rev-vdW-DF2//r2SCAN+rVV10 gives the reaction Al* + F* + Sn(acac)2(g) → Al(acac)* + SnF(acac)(g) at a top Al atom (originally bonded to 2 O and 2 F) on amorphous Al₂O₃ with 7.2 F/nm² (cell area 1.11 nm²) (remark: not checked against measurements; one patch of a glass that a learned potential made; the surface is metastable, as it has a lower form) a reaction energy of the ligand uptake step of -0.86 eV.
ωB97M-V//r2SCAN+rVV10 predicts that the reaction La* + pyridine(g) → La(py)* (py = pyridine) at a top La atom (originally bonded to 8 Cl) on LaCl₃(101̄0) slab (cell area 1.96 nm²) (remark: not checked against measurements) has a reaction energy of the ligand uptake step of -1.37 eV.
ωB97M-V//r2SCAN+rVV10 predicts that the reaction La(OCH3)2* + F* + CH3OH(g) → La(OCH3)3* + HF(g) at a top La atom (originally bonded to 9 F) on LaF₃(0001) slab (cell area 1.33 nm²) (remark: not checked against measurements) has a reaction energy of the ligand uptake step of 0.62 eV.
ωB97M-V//r2SCAN+rVV10 gives the reaction Zr* + F* + H(Me2amd)(g) → Zr(Me2amd)* + HF(g) (Me2amd = N,N'-dimethylacetamidinate) at a top Zr atom (originally bonded to 6 F) on (100)-oriented β-ZrF₄ surface (cell area 1.54 nm²) (remark: not checked against measurements) a reaction energy of the ligand uptake step of -0.39 eV.
HSE06-D3(BJ)//r2SCAN+rVV10 gives the reaction Hf* + PEt3(g) → Hf(PEt3)* at a top Hf atom (originally bonded to 4 O and 3 Cl) on Cl-terminated m-HfO₂(1̄11) (9.2 Cl nm⁻²) (cell area 1.31 nm²) (remark: not checked against measurements; a state may be metastable; includes the strain of a crowded layer; may include a rearrangement of the surface) a reaction energy of the ligand uptake step of -1.57 eV.
r2SCAN+rVV10 gives the reaction Ga* + F* + Sn(acac)2(g) → Ga(acac)* + SnF(acac)(g) at the added Ga atom (originally bonded to 6 F) on GaF₃(011̄2) plus one GaF₃ unit (cell area 2.01 nm²) (remark: not checked against measurements) a reaction energy of the ligand uptake step of -1.13 eV.
ωB97M-V//r2SCAN+rVV10 predicts that the reaction Hf* + pyridine(g) → Hf(py)* (py = pyridine) at the added Hf atom (originally bonded to 6 F) on HfF4(100) with one added HfF4 unit (1.52 nm² cell) (remark: not checked against measurements) has a reaction energy of the ligand uptake step of -1.77 eV.
RPBE//r2SCAN+rVV10 gives the reaction Mg* + HCOOH(g) → Mg(HCOO)* + H* (on O) at a top Mg atom (originally bonded to 5 O) on clean MgO(100) surface (cell area 1.41 nm²) (remark: not checked against measurements) a reaction energy of the ligand uptake step of -0.78 eV.
ωB97M-V//r2SCAN+rVV10 predicts that the reaction Sc* + F* + HCl(g) → ScCl* + HF(g) at a top Sc atom (originally bonded to 5 F) on fivefold-coordinated site on ScF₃(100) (cell area 1.62 nm²) (remark: not checked against measurements) has a reaction energy of the ligand uptake step of -0.02 eV.
ωB97M-V//r2SCAN+rVV10 gives the reaction AlH* + F* + H2(g) → AlH2* + HF(g) at a top Al atom (originally bonded to 5 F) on α-AlF₃(011̄2) at its fivefold-coordinated site (cell area 1.92 nm²) (remark: not checked against measurements; a state may be metastable) a reaction energy of the ligand uptake step of 2.25 eV.
r2SCAN+rVV10 predicts that the reaction GaCl3(PMe3)* + PMe3(g) → GaCl3(PMe3)2* at a top Ga atom (originally bonded to 3 O) on clean β-Ga₂O₃(010) (cell area 1.37 nm²) (remark: not checked against measurements; a state may be metastable; the surface is metastable, as it has a lower form) has a reaction energy of the ligand uptake step of -0.65 eV.
HSE06-D3(BJ)//r2SCAN+rVV10 predicts that the reaction Sn(hfac)* + F* + Hhfac(g) → Sn(hfac)2* + HF(g) at a top Sn atom (originally bonded to 5 O and 1 F) on fluorinated rutile SnO2(110), with 9.3 F per nm² (1.29 nm² cell) (remark: not checked against measurements; a state may be metastable; crowded by its periodic images; sensitive to the slab's thickness) has a reaction energy of the ligand uptake step of 1.85 eV.
RPBE//r2SCAN+rVV10 predicts that the reaction Si* + F* + Hhfac(g) → Si(hfac)* + HF(g) at a top Si atom (originally bonded to 3 O and 1 F) on α-cristobalite SiO₂(101) with an F coverage of 4.9 nm⁻² (cell area 1.63 nm²) (remark: not checked against measurements) has a reaction energy of the ligand uptake step of 1.35 eV.
HSE06-D3(BJ)//r2SCAN+rVV10 predicts that the reaction Zr(acac)3* + F* + Sn(acac)2(g) → Zr(acac)4* + SnF(acac)(g) at a top Zr atom (originally bonded to already come out onto the surface, 6.4 Å from its site, and has 6 F) on F-terminated m-ZrO₂(1̄11) (18.0 F nm⁻²) (on a reconstructed surface, cell area 1.33 nm²) (remark: not checked against measurements; a state may be metastable; crowded by its periodic images; includes a rearrangement of the surface; the surface has many rebuilt forms, and lower ones may exist; the surface is metastable, as it has a lower form) has a reaction energy of the ligand uptake step of 0.35 eV.
rev-vdW-DF2//r2SCAN+rVV10 predicts that the reaction Zn(acnac)* + Hacnac(g) → Zn(acnac)2* + H* (on O) (acnac = 4-iminopent-2-en-2-olate) at a top Zn atom (originally bonded to 3 O) on clean (101̄0) facet of wurtzite-structure ZnO (cell area 1.34 nm²) (remark: not checked against measurements; a state may be metastable; crowded by its periodic images) has a reaction energy of the ligand uptake step of -1.63 eV.
RPBE//r2SCAN+rVV10 predicts that the reaction Cu* + Hacac(g) → Cu(acac)* + H* (on O) at a top Cu atom (originally bonded to 1 O) on bare Cu2O(111) (1.24 nm² cell) (remark: not checked against measurements) has a reaction energy of the ligand uptake step of 0.18 eV.
rev-vdW-DF2//r2SCAN+rVV10 predicts that the reaction Y(hfac)2* + F* + Hhfac(g) → Y(hfac)3* + HF(g) at a top Y atom (originally bonded to 3 O and 3 F) on fluorinated bixbyite Y2O3(111), with 3.1 F per nm² (1.94 nm² cell) (remark: not checked against measurements; a state may be metastable) has a reaction energy of the ligand uptake step of 1.06 eV.
HSE06-D3(BJ)//r2SCAN+rVV10 predicts that the reaction MgI* + Cl* + HI(g) → MgI2* + HCl(g) at a top Mg atom (originally bonded to 5 Cl) on MgCl2(10-14) (1.56 nm² cell) (remark: not checked against measurements) has a reaction energy of the ligand uptake step of -0.02 eV.
HSE06-D3(BJ)//r2SCAN+rVV10 predicts that the reaction Hf(hfac)* + F* + Hhfac(g) → Hf(hfac)2* + HF(g) at the added Hf atom (originally bonded to 6 F) on HfF₄(100) plus one HfF₄ unit (cell area 1.52 nm²) (remark: not checked against measurements) has a reaction energy of the ligand uptake step of -0.50 eV.
RPBE//r2SCAN+rVV10 predicts that the reaction La(acac)* + Hacac(g) → La(acac)2* + H* (on O) at a top La atom (originally bonded to 6 O) on adsorbate-free hexagonal La₂O₃(0001) surface (cell area 1.20 nm²) (remark: not checked against measurements; crowded by its periodic images) has a reaction energy of the ligand uptake step of -0.31 eV.
HSE06-D3(BJ)//r2SCAN+rVV10 gives the reaction Ni* + CNCH3(g) → Ni(CNCH3)* at a top Ni atom (originally bonded to 5 Cl) on NiCl2(10-14) (1.44 nm² cell) (remark: not checked against measurements) a reaction energy of the ligand uptake step of -1.04 eV.
rev-vdW-DF2//r2SCAN+rVV10 gives the reaction AlCl2* + F* + SiCl4(g) → AlCl3* + SiFCl3(g) at a top Al atom (originally bonded to 4 F and 2 O) on AlOF (amorphous) (on a reconstructed surface, cell area 1.39 nm²) (remark: not checked against measurements; a state may be metastable; one site of one small amorphous model) a reaction energy of the ligand uptake step of 0.31 eV.
rev-vdW-DF2//r2SCAN+rVV10 gives the reaction Ti(OCH3)2* + CH3OH(g) → Ti(OCH3)3* + H* (on O) at a top Ti atom (originally bonded to 5 O) on clean rutile TiO₂(110) surface (cell area 1.15 nm²) (remark: not checked against measurements; a state may be metastable; sensitive to the slab's thickness; the last uptake includes an O atom's return to its site) a reaction energy of the ligand uptake step of -1.61 eV.
RPBE//r2SCAN+rVV10 gives the reaction Zn* + F* + HBr(g) → ZnBr* + HF(g) at a top Zn atom (originally bonded to 5 F) on ZnF2(110) (1.65 nm² cell) (remark: not checked against measurements) a reaction energy of the ligand uptake step of -0.20 eV.